## Mo2RhIr (Pmm2)
r²SCAN results
colour CIELAB (L*): 82
colour CIELAB (a*): -1
colour CIELAB (b*): -3
colour CIELAB (C*): 3

## AgBi2Ni (P-3m1, no. 164)
r²SCAN results
colour CIELAB (L*): 82
colour CIELAB (a*): 2
colour CIELAB (b*): -1
colour CIELAB (C*): 2

## Ir3Se4Te2 (C2/m, no. 12)
r²SCAN results
colour CIELAB (L*): 71
colour CIELAB (a*): 2
colour CIELAB (b*): -5
colour CIELAB (C*): 5

## Pd4Sn3Y (Pm, no. 6)
r²SCAN results
colour CIELAB (L*): 80
colour CIELAB (a*): 2
colour CIELAB (b*): 8
colour CIELAB (C*): 9